Computed values

compound  space group  case  method  remark  result
wurtzite GaN  P63mc  F_i-Zn_Ga pair, charge -1, Cs symmetry, local vibrational mode: the 2nd highest of 6, mostly of atoms other than the defect's F  r2SCAN  may lie within the host's longitudinal optical band  share of the mode's kinetic energy (on an N 2.48 Å from the defect's F, the higher in share of 2 such) 0.32; share of the mode's kinetic energy (on an N 2.48 Å from the defect's F, the lower in share of 2 such) 0.17; share of the mode's kinetic energy (on an N 2.40 Å from the defect's F, the higher in share of 2 such) 0.12; share of the mode's kinetic energy (on an N 2.40 Å from the defect's F, the lower in share of 2 such) 0.10; share of the mode's kinetic energy (on an N 2.70 Å from the defect's F) 0.02
zinc-blende InP  F-43m  N_P-Be_In pair, charge +2, Cs symmetry, local vibrational mode: the 9th highest of 9 found about its light atoms, in a phonon gap  r2SCAN  -  share of the mode's kinetic energy (on the defect's N) 0.45; share of the mode's kinetic energy (on a P 2.16 Å from the defect's Be, the higher in share of 2 such) 0.05; share of the mode's kinetic energy (on a P 2.16 Å from the defect's Be, the lower in share of 2 such) 0.04; share of the mode's kinetic energy (on a P 1.62 Å from the defect's N) 0.04; share of the mode's kinetic energy (on a nearby In, the higher in share of 2 such) 0.04; share of the mode's kinetic energy (on a nearby In, the lower in share of 2 such) 0.03